An O atom (bonded to 1 In, 1 Ga and 2 Zn; 3.07 Å from the defect) at interstitial H (charge -1; as H on metal; nearest metals In at 1.9 Å, Ga at 2.0 Å, Zn at 2.6 Å, Ga at 3.1 Å and Zn at 3.4 Å) in non-crystalline InGaZnO₄ was studied in r2SCAN meta-GGA (remark: such values missed their lab check; a learned potential made the glass; usually not the lowest form at this charge), where its C_Q(¹⁷O) equals 2.71 MHz and its electric-field-gradient (EFG) asymmetry η equals 0.67.